When Ta5WMn4 (P4/mmm) is calculated with rMS-RPBEl, the theoretical E_g is 0.00 eV.
We ran rVV10 on C14H10Br2 (P21/c) (at 1.5 GPa) (remark: doubtful) and found that its CBM effective mass is 2.59 m_e.
We ran rVV10 on Mo2SSeTe2 (P3m1) and found that its bulk modulus is 46 GPa.
When Zn2Ga3AlIn2 (Immm) is calculated with DFT (PBEsol) (remark: without LO-TO splitting), the ω_max(Γ) is 182 cm⁻¹.
When Sr2VInAl2S8 (P-42m) is calculated with MS0, the maximum local spin moment is 1.880 μ_B.
We ran DFT (PBEsol) on Cd2SeTe (Pmn21) and found that its bulk modulus is 46 GPa.
When TaMo2B2 (P4/mbm) (+2.4% (001) biaxial strain, out-of-plane dimension fixed) is calculated with PET-OMat-S (machine-learned potential), the elastic strain energy is 25.04 meV/atom and the average in-plane normal stress (+ tensile, − compressive) is 13.07 GPa.
When MgGeAs2 (I-42d) (at 0.5 GPa) is calculated with DFT (PBEsol), the CBM effective mass is 0.07 m_e.
When Pb4HgS5 (R-3m) is calculated with DFT (PBEsol), the directionally averaged hole effective mass (harmonic mean) is 0.341 m_e.
We ran r2SCAN meta-GGA on Ir2Te (P63/mmc) and found that its elastic constant C33 is 279.1 GPa, its elastic constant C44 is 73.35 GPa, its Poisson's ratio (Hill) is 0.359, its longitudinal sound speed in the polycrystalline material is 4.298 km s⁻¹, its v_t (polycrystal) is 2.014 km s⁻¹ and its Debye temperature from elastic constants is 254.7 K.
We ran vdW-DF2 on BaSbO3 (C2/m) (remark: doubtful) and found that its directionally averaged hole effective mass (harmonic mean) is 0.743 m_e.
We ran r2SCAN meta-GGA on KNaBeGeCl6 (R3) (biaxially strained by -2% in the (0001) plane) and found that its CBM effective mass is 1.59 m_e.
We ran MS0 on ZrSi2 (P6422) and found that its DOS within ~0.2 eV of E_F is 0.400 states/eV per atom.
When CoAg (P4/nmm) (fixed CoPt cell) is calculated with r2SCAN meta-GGA, the DOS within ~0.2 eV of E_F is 0.592 states/eV per atom, the mean magnitude of the group velocity on the Fermi surface is 4.490 10⁵ m/s, the spin polarization P close to the Fermi level is -59.04 %, the maximum local spin moment is 1.927 μ_B and the M_orb for the most magnetic atomic species is 0.080 μ_B.
We ran r2SCAN meta-GGA on Sr2CuSb (Fm-3m) and found that its directionally averaged hole effective mass (harmonic mean) is 0.103 m_e, its modulus of rigidity (Hill average) is 22.99 GPa, its E_Hill is 57.15 GPa, its elastic constant C11 is 77.53 GPa and its elastic constant C12 is 16.85 GPa.
When NICl6 (P-421m) is calculated with r2SCAN-L, the theoretical E_g is 1.62 eV.
When Cr3RuAl4 (P4/mmm) is calculated with r2SCAN+rVV10, the theoretical E_g is 0.00 eV.
When Ca6AlGaO2 (Fm-3m) is calculated with r2SCAN meta-GGA, the ρ_calc is 2.759 g/cm³, the mean nearest-neighbour (NN) spacing is 2.603 Å, the cell length a is 9.614 Å and the average of the 12 shortest interatomic distances from the Ga site is 3.399 Å.
We ran r2SCAN meta-GGA on Ta2Ag (Fmmm) and found that its bulk modulus is 168 GPa.
We ran r2SCAN meta-GGA on Sn2Ge3Se5 (Immm) (biaxially strained by -3% in the (001) plane) and found that its cell length a is 3.950 Å, its lattice constant b is 5.623 Å, its unit-cell edge length c is 20.93 Å, its ρ_calc is 6.073 g/cm³, its mean nearest-neighbour (NN) spacing is 2.805 Å and its min. Ge–1NN distance is 2.796 Å.
When NiAg2Sn4 (C2/m) is calculated with r2SCAN meta-GGA, the ρ_calc is 8.281 g/cm³, the mean nearest-neighbour (NN) spacing is 2.664 Å, the cell length a is 12.79 Å, the lattice constant b is 4.194 Å, the unit-cell edge length c is 5.727 Å and the β (conventional cell) is 102.0 deg.
When Sc2Pt3Pd3 (Pmmm) is calculated with r2SCAN meta-GGA, the cell length a is 3.963 Å, the lattice constant b is 3.986 Å, the unit-cell edge length c is 7.997 Å, the ρ_calc is 13.07 g/cm³ and the mean nearest-neighbour (NN) spacing is 2.810 Å.
We ran SCAN+rVV10 on Co2WGe3 (P-4m2) and found that its DOS within ~0.2 eV of E_F is 0.181 states/eV per atom.
When K2CdSiTe4 (Fmm2) is calculated with DFT (PBEsol), the average volume per atom is 31.6 Å^3/atom.